Calculated properties

At the HSE06+BSE level, Lu₂Si₂S₇ (No. 12) shows a n(589 nm) with excitonic effects of 2.647.